Simulation summary

Calculations on InSbNb2O8 [C2] with PBEsol (remark: doubtful: the cell and its end members may not have kept one structure) yield an E_mix (ref. InNbO₄ and SbNbO₄, both C2/c) of 15.00 meV/atom.